{"compound": "amorphous InGaZnO4 of low density (5.53 g/cm³)", "system": "O atom (bonded to 1 In, 1 Ga and 2 Zn at 1.86 to 2.20 Å), defect-free, quenched sample 2", "method": "r2SCAN meta-GGA", "remark": "such values missed their lab check; a learned potential made the glass", "quadrupole coupling C_Q of ¹⁷O [MHz]": 3.80, "field-gradient asymmetry η": 0.67}
{"compound": "am-Ga2O3", "system": "O atom (bonded to 4 Ga; 2.58 Å from the defect) at interstitial H (charge -1; as H on metal; nearest metals Ga at 1.5 Å, Ga at 1.9 Å, Ga at 2.9 Å, Ga at 3.2 Å and Ga at 3.3 Å)", "method": "LAK on r2SCAN geometries", "remark": "such values missed their lab check; a learned potential made the glass; usually not the lowest form at this charge", "quadrupole coupling C_Q of ¹⁷O [MHz]": -2.22}
{"compound": "a-GaZnO (Ga:Zn = 1:1)", "system": "O atom (bonded to 1 Ga and 2 Zn; 2.99 Å from the defect) (the higher in coupling of 2 such) at an O vacancy holding one H (charge -1; as H on metal; the missing O was bonded to 2 Ga and 2 Zn; nearest metals Zn at 1.9 Å, Ga at 2.1 Å, Ga at 2.1 Å, Zn at 2.2 Å and Zn at 3.2 Å)", "method": "LAK on r2SCAN geometries", "remark": "such values missed their lab check; a learned potential made the glass; metals trap two of the electrons, and in HSE06 such forms are almost never as stable as charge +1", "quadrupole coupling C_Q of ¹⁷O [MHz]": 5.84}
{"compound": "amorphous InGaZnO_x (In/Ga/Zn molar ratio 1/2/1)", "system": "O atom (bonded to 2 Ga and 1 Zn; 2.47 Å from the defect) at an O vacancy holding one H (charge -1; as H on metal; the missing O was bonded to 1 In, 2 Ga and 1 Zn; nearest metals Ga at 1.6 Å, In at 1.8 Å, Ga at 2.1 Å, Zn at 2.6 Å and Zn at 3.6 Å)", "method": "LAK on r2SCAN geometries", "remark": "such values missed their lab check; a learned potential made the glass; metals trap two of the electrons, and in HSE06 such forms are almost never as stable as charge +1", "quadrupole coupling C_Q of ¹⁷O [MHz]": 4.72}